Simulation summary

r²SCAN run on La6O8Se (R-3) finished: La 5d electron count per atom (filled states) = 1.2, La 5d-band center vs. VBM (occupied states) = -2.02 eV, La 4f electron count per atom (filled states) = 0.2, La 4f-band center vs. VBM (occupied states) = -1.18 eV, O 2p electron count per atom (filled states) = 4.8, O 2p-band center vs. VBM (occupied states) = -1.55 eV